DFT results

orthorhombic Hf3Co2Ni2Si5 (Pmm2, no. 25), under 4 GPa by r2SCAN => volume 15 Å³ per atom
monoclinic Pd2PtC2 (C2, no. 5) by HSE06 => density of states within about 0.2 eV of the Fermi level 0.310 states/eV per atom
tetragonal Ca2Ir4InGe3 (P-4m2, no. 115) by PBEsol => energy of formation -0.5 eV per atom
monoclinic Hf2PtS2Se4 (Cm, no. 8), uniaxially strained by -1% along [001] by r2SCAN+D3(BJ) => mean electron mass 1.41 electron masses
rhombohedral MoSe2 (R-3m, no. 166) by r2SCAN+rVV10 => density of states within about 0.2 eV of the Fermi level 0.363 states/eV per atom
hexagonal Mg4IrAuIn2 (P-6m2, no. 187) by HSE06 => energy of formation -0.4 eV per atom
orthorhombic Nb3Cu (Cmmm, no. 65) by AM05 => volume 16 Å³ per atom
Y4AuHg (P4/mmm), on the lattice of Y4AuZn by r2SCAN => elastic constant C33 77.28 GPa, elastic constant C44 37.94 GPa, Poisson's ratio (Hill average) 0.321, longitudinal speed of sound in a polycrystal 3.581 km/s, transverse speed of sound in a polycrystal 1.840 km/s, elastic Debye temperature 204.8 K